First-principles data

We ran r2SCAN on PrPd2Au4 (No. 139) (remark: 4f moments left out) and found that its total magnetic moment per atom is 0.00 Bohr magnetons per atom.
We ran r2SCAN on rock-salt TiC (Fm-3m) and found that its total magnetic moment per atom is 0.00 Bohr magnetons per atom.
When BiInO4 (No. 13) is calculated with r2SCAN, the total magnetic moment per atom is 0.00 Bohr magnetons per atom.
When Na2MgGeTe4 (C2) is calculated with r²SCAN+rVV10, the total magnetic moment per atom is 0.00 Bohr magnetons per atom.
We ran r²SCAN+rVV10 on Sc5Te4 (No. 87) (remark: the magnetic order is undecided) and found that its total magnetic moment per atom is 0.47 Bohr magnetons per atom.
When Na2LiMn(CO3)(PO4) (No. 1) is calculated with r²SCAN+U, the total magnetic moment per atom is 0.00 Bohr magnetons per atom.
When chalcopyrite AgGaS2 (No. 122) is calculated with r²SCAN+rVV10, the total magnetic moment per atom is 0.00 Bohr magnetons per atom.
When Rh4ZnSi2 (No. 123) is calculated with r2SCAN, the total magnetic moment per atom is 0.00 Bohr magnetons per atom.
We ran r2SCAN on CoIr3 (No. 139) and found that its total magnetic moment per atom is 0.66 Bohr magnetons per atom.
When Ho2Co15Ni2 (No. 166) is calculated with r2SCAN (remark: 4f moments left out), the total magnetic moment per atom is 1.39 Bohr magnetons per atom.
We ran r²SCAN+rVV10 on CdInSbTe (No. 24) and found that its total magnetic moment per atom is 0.00 Bohr magnetons per atom.
We ran HSE06 on Cu2HgSiSeS3 (No. 8) and found that its total magnetic moment per atom is 0.00 Bohr magnetons per atom.
When Li6MgAl2 (R-3m) is calculated with r2SCAN, the total magnetic moment per atom is 0.00 Bohr magnetons per atom.
When Ti4TaN4 (No. 87) is calculated with r2SCAN, the total magnetic moment per atom is 0.00 Bohr magnetons per atom.
When NaZn2InTe4 (No. 82) is calculated with HSEsol, the total magnetic moment per atom is 0.00 Bohr magnetons per atom.
We ran r²SCAN+U on Cu6Mn9O20 (No. 12) and found that its total magnetic moment per atom is 0.83 Bohr magnetons per atom.
When FeSeO4 (No. 63) is calculated with r²SCAN+U, the total magnetic moment per atom is 0.00 Bohr magnetons per atom.
When NaLi3Sr2Cd12 (P-6m2) is calculated with r2SCAN, the total magnetic moment per atom is 0.00 Bohr magnetons per atom.
We ran HSE06+D3 on hexagonal GaTe (P63/mmc) and found that its total magnetic moment per atom is 0.00 Bohr magnetons per atom.
When CaCo2Si2 (No. 139) is calculated with r2SCAN, the total magnetic moment per atom is 0.00 Bohr magnetons per atom.
When Y3ScO (No. 221) is calculated with r2SCAN, the total magnetic moment per atom is 0.00 Bohr magnetons per atom.
We ran r2SCAN on MnNiSi2 (No. 4) and found that its total magnetic moment per atom is 0.00 Bohr magnetons per atom.
When Nb5B6 (No. 65) is calculated with r2SCAN, the total magnetic moment per atom is 0.00 Bohr magnetons per atom.
We ran r2SCAN on Hf3CSb (No. 221) and found that its total magnetic moment per atom is 0.00 Bohr magnetons per atom.
We ran r²SCAN+rVV10 on Cd3ZnSe4 (No. 121) and found that its total magnetic moment per atom is 0.00 Bohr magnetons per atom.
We ran r²SCANh on Ga2Se3 (No. 109) and found that its total magnetic moment per atom is 0.00 Bohr magnetons per atom.
We ran r2SCAN on Ba(BrO3)2 (No. 43) and found that its total magnetic moment per atom is 0.00 Bohr magnetons per atom.
When InSbTe4 (No. 2) is calculated with HSE06+D3, the total magnetic moment per atom is 0.00 Bohr magnetons per atom.
When zincospiroffite (Zn2Te3O8) is calculated with r²SCANh, the total magnetic moment per atom is 0.00 Bohr magnetons per atom.
When ScInS3 (No. 141) is calculated with HSE06, the total magnetic moment per atom is 0.00 Bohr magnetons per atom.
When Mg6Se5S (No. 157) is calculated with r2SCAN, the total magnetic moment per atom is 0.00 Bohr magnetons per atom.
We ran r2SCAN on Sc2SeS (No. 194) and found that its total magnetic moment per atom is 0.00 Bohr magnetons per atom.